Simulation summary

Formula & Symmetry & System & Method & Remark & Result & experimental value \\
\hline
titanium palladium germanide TiPdGe & P-6m2, hexagonal & - & SevenNet-0 (machine-learned potential) & - & VRH shear modulus G 36.84 GPa; isotropic Young's modulus in the Voigt–Reuss–Hill (VRH) scheme 101.3 GPa; total energy with respect to the Pnma structure 54.68 meV/atom; isotropic Poisson ratio (VRH) 0.375; speed of sound (longitudinal, polycrystalline) 4.737 km/s; transverse elastic wave velocity in the polycrystal 2.119 km/s & - \\
neptunium palladium silicide NpPd2Si2 & I4/mmm, tetragonal & - & MACE-MPA-0 (machine-learned potential) & not the ground state & VRH shear modulus G 50.95 GPa; isotropic Young's modulus in the Voigt–Reuss–Hill (VRH) scheme 135.5 GPa; C11 170.8 GPa; C12 90.01 GPa; C13 121.7 GPa; C33 215.2 GPa & - \\
CaSbO3 & C2/m, monoclinic & - & SevenNet-l3i5 (machine-learned potential) & - & VRH shear modulus G 47.28 GPa; isotropic Young's modulus in the Voigt–Reuss–Hill (VRH) scheme 126.0 GPa; isotropic Poisson ratio (VRH) 0.332; speed of sound (longitudinal, polycrystalline) 6.123 km/s; transverse elastic wave velocity in the polycrystal 3.071 km/s; Debye temperature from elastic constants 426.5 K & - \\
gallium hafnium oxide Ga2HfO5 & Cmcm, orthorhombic & - & SevenNet-l3i5 (machine-learned potential) & - & VRH shear modulus G 57.87 GPa; isotropic Young's modulus in the Voigt–Reuss–Hill (VRH) scheme 153.3 GPa; isotropic Poisson ratio (VRH) 0.324; speed of sound (longitudinal, polycrystalline) 5.775 km/s; transverse elastic wave velocity in the polycrystal 2.946 km/s; Debye temperature from elastic constants 424.7 K & - \\
Ir4BSi & C2/m, monoclinic & - & MACE-MPA-0 (machine-learned potential) & - & VRH shear modulus G 55.20 GPa; isotropic Young's modulus in the Voigt–Reuss–Hill (VRH) scheme 154.0 GPa; isotropic Poisson ratio (VRH) 0.395; speed of sound (longitudinal, polycrystalline) 4.447 km/s; transverse elastic wave velocity in the polycrystal 1.853 km/s; Debye temperature from elastic constants 259.5 K & - \\
Sn2BiSbTe5 & P1, triclinic & P1 ordering, 67% unlike pairs & PET-OMat-S (machine-learned potential) & - & VRH shear modulus G 15.64 GPa; isotropic Young's modulus in the Voigt–Reuss–Hill (VRH) scheme 38.69 GPa; ω_max(Γ) of the simulation cell 140.6 cm-1; total energy with respect to the Cm-ordered phase 0.503 meV/atom; isotropic Poisson ratio (VRH) 0.237; speed of sound (longitudinal, polycrystalline) 2.693 km/s & - \\
Ti-Ag-Ni-Ga compound TiAgNiGa & F-43m, cubic & - & PET-OMat-S (machine-learned potential) & - & VRH shear modulus G 25.79 GPa; isotropic Young's modulus in the Voigt–Reuss–Hill (VRH) scheme 72.74 GPa; C11 143.3 GPa; C12 130.3 GPa; C44 58.39 GPa; isotropic Poisson ratio (VRH) 0.410 & - \\
Zr4RhGa & P4/mcc & - & PET-OMat-S (machine-learned potential) & - & VRH shear modulus G 27.57 GPa; isotropic Young's modulus in the Voigt–Reuss–Hill (VRH) scheme 76.17 GPa; C11 154.5 GPa; C12 89.61 GPa; C13 82.29 GPa; C33 145.0 GPa & - \\
Zr4B2SbS & P-6m2, hexagonal & - & SevenNet-l3i5 (machine-learned potential) & - & VRH shear modulus G 61.43 GPa; isotropic Young's modulus in the Voigt–Reuss–Hill (VRH) scheme 159.4 GPa; C11 191.3 GPa; C12 91.23 GPa; C13 98.99 GPa; C33 223.7 GPa & - \\
cadmium telluride & Pnma, orthorhombic & - & r2SCAN+D3(BJ) & - & VRH shear modulus G 10.01 GPa; isotropic Young's modulus in the Voigt–Reuss–Hill (VRH) scheme 25.38 GPa; isotropic Poisson ratio (VRH) 0.268; speed of sound (longitudinal, polycrystalline) 2.302 km/s; transverse elastic wave velocity in the polycrystal 1.296 km/s & CdTe (F-43m): shear modulus 14.2 GPa, longitudinal speed of sound 3.08 km/s; CdTe (cubic, F-43m): Young's modulus 36.52 GPa; CdTe (zincblende, F-43m): Poisson's ratio 0.41, transverse speed of sound 1.7 km/s (300 K) \\
strontium rhodium manganese nitride Sr2RhMnN & P4/mmm, tetragonal & - & MACE-MPA-0 (machine-learned potential) & - & VRH shear modulus G 19.91 GPa; isotropic Young's modulus in the Voigt–Reuss–Hill (VRH) scheme 52.73 GPa; C11 82.71 GPa; C12 5.31 GPa; C13 38.54 GPa; C33 174.5 GPa & - \\
copper silicide Cu8Si & I4/mmm, tetragonal & - & PET-OMAD-S (machine-learned potential) & - & VRH shear modulus G 49.15 GPa; isotropic Young's modulus in the Voigt–Reuss–Hill (VRH) scheme 132.7 GPa; C11 244.3 GPa; C12 71.13 GPa; C13 128.3 GPa; C33 178.7 GPa & - \\
Zr-Zn-Cd compound Zr4ZnCd & P4/nmm, tetragonal & - & PET-MAD-S 1.6 (machine-learned potential) & - & VRH shear modulus G 26.51 GPa; isotropic Young's modulus in the Voigt–Reuss–Hill (VRH) scheme 71.72 GPa; C11 115.0 GPa; C12 42.54 GPa; C13 80.55 GPa; C33 115.7 GPa & - \\
Na4Y2ScInTe8 & C2/m & - & MACE-MPA-0 (machine-learned potential) & - & VRH shear modulus G 15.44 GPa; isotropic Young's modulus in the Voigt–Reuss–Hill (VRH) scheme 38.66 GPa; isotropic Poisson ratio (VRH) 0.252; speed of sound (longitudinal, polycrystalline) 3.117 km/s; transverse elastic wave velocity in the polycrystal 1.795 km/s; Debye temperature from elastic constants 188.1 K & - \\
NpPt2 & Fd-3m & - & PET-OMat-S (machine-learned potential) & - & VRH shear modulus G 56.63 GPa; isotropic Young's modulus in the Voigt–Reuss–Hill (VRH) scheme 151.2 GPa; C11 215.4 GPa; C12 121.3 GPa; C44 64.09 GPa; isotropic Poisson ratio (VRH) 0.335 & - \\
titanium cobalt germanide TiCo2Ge & P42/mmc, tetragonal & - & PET-OMat-S (machine-learned potential) & - & VRH shear modulus G 62.84 GPa; isotropic Young's modulus in the Voigt–Reuss–Hill (VRH) scheme 166.1 GPa; ω_max(Γ) of the simulation cell 309.8 cm-1; total energy with respect to the Fm-3m-ordered phase 172.6 meV/atom; isotropic Poisson ratio (VRH) 0.322; speed of sound (longitudinal, polycrystalline) 5.545 km/s & - \\